Compound & Symmetry & Functional & Remark & Result \\
\hline
La2ZnAl & P4/mmm & r2SCAN & - & wavelength (dip in reflectance) 610 nm; reflectance (dip in reflectance) 57 % \\
Sr2MgIr2 & C2/c & r2SCAN & - & states at the Fermi level 0.54 per eV per atom \\
YCo4Al & P-6m2 & r2SCAN & metallic, and in good metals electrons carry most of the heat & bulk over shear modulus 2.19; longitudinal sound speed 5.64 km/s; transverse sound speed 3.01 km/s; mean sound speed 3.36 km/s; Debye temperature 412 K; minimum lattice thermal conductivity 1.1 W/(m K) \\
CaF2 (calcium fluoride) & P-62m & r2SCAN & - & hole mass (in the ab plane) 8.2 m_e; hole mass (along c) 6.2 m_e \\
Au3Ga2Bi2 & C2/m & r2SCAN & - & absorption of a small sphere in water (400 to 700 nm) 14 μm²/μm³; absorption of a small sphere in water (700 to 1350 nm) 3.6 μm²/μm³ \\
TmSb & Pm-3m & r2SCAN+rVV10 & - & nearest neighbours (Tm–Sb) 3.23 Å \\
Rh3In2Sb & Cmcm & r2SCAN & - & electrons per atom (filled shells, Sb 5s) 1.5; band centre from the Fermi level (filled shells, Sb 5s) -10.16 eV; electrons per atom (filled shells, Sb 5p) 3.0; band centre from the Fermi level (filled shells, Sb 5p) -3.99 eV \\
AgS & C2/c & r2SCAN & - & nearest neighbours (Ag–S) 2.44 Å \\